When IrPtGe (F-43m) is calculated with rVV10, the density of states within about 0.4 eV of the Fermi level is 0.341 states/eV per atom.
When the neutral Zr self-interstitial in Hf2ZrN (Pnna) (vs. pure elements, 32 atoms/cell) is calculated with hybrid DFT (HSE06) (remark: doubtful: it includes the strain energy of another functional's geometry), the formation energy is 4.7 eV.
We ran DFT (r2SCAN) on Y2RuNi (Fm-3m) and found that its density of states within about 0.4 eV of the Fermi level is 0.521 states/eV per atom.
When the (11-20) facet of LaFe2Si (R3m) (t_film = 7.8 Å) is calculated with DFT-PBEsol, the calculated band gap is 0.0 eV.
When the (110) facet of ordered IrIn0.2Ga0.8 (P4/mmm) (t_film = 4.2 Å) is calculated with DFT (r2SCAN), the density of states within about 0.2 eV of the Fermi level is 0.739 states/eV per atom.
We ran hybrid DFT (HSE06) on the (100) surface of MnCoSn4 (I422) (9.6 Å film) and found that its density of states within about 0.2 eV of the Fermi level is 0.373 states/eV per atom, its spin polarisation near the Fermi level is -14.93 % and its largest spin moment on one atom is 4.100 μB.
We ran DFT (r2SCAN) on the (101) facet of Au4Cu (I4/mmm) (t_film = 11.3 Å) and found that its work function is 5.0 eV.
When MnS2O6F2 (P-3) is calculated with MACE-MPA-0+D3(BJ) (machine-learned potential), the lowest optical phonon at the zone centre (negative if imaginary) is 78.84 cm⁻¹.
When a neutral Ag-site vacancy (2-fold site) in Ag3VF8 (C222) (vs. pure elements, 36 atoms/cell) is calculated with DFT (r2SCAN), the formation energy is 1.0 eV.
We ran DFT (r2SCAN) on the (001) surface of Nb8W2Mo (C2/m) (12.2 Å film) (remark: doubtful: it includes the strain energy of another functional's geometry) and found that its surface energy is 2.9 J/m2.
When Ti2Sn (P63/mmc) is calculated with DFT-PBEsol, the density of states within about 0.4 eV of the Fermi level is 0.903 states/eV per atom.
We ran PBEsol+D3 on the (110) surface of La3AuS6 (P-1) (7.1 Å film) and found that its ionization energy is 5.2 eV.
When Hf on the Ca site in CaLaN4 (C2) (1/4 substitution) is calculated with DFT-PBEsol, the density of states within about 0.4 eV of the Fermi level is 0.478 states/eV per atom.
When the (110) facet of fluorite-type FeSi2 (t_film = 3.8 Å) is calculated with r2SCAN+rVV10, the density of states within about 0.2 eV of the Fermi level is 0.423 states/eV per atom.
When TiFePt2 (P4/mmm) is calculated with r2SCAN+rVV10 (remark: doubtful), the density of states within about 0.4 eV of the Fermi level is 0.438 states/eV per atom, the spin polarisation near the Fermi level is -59.01 % and the largest spin moment on one atom is 2.825 μB.
We ran r2SCAN+SOC on the (11-20) surface of TiSe (P-6m2) (6.7 Å film) (remark: doubtful: it includes the strain energy of another functional's geometry) and found that its surface energy is 1.2 J/m2.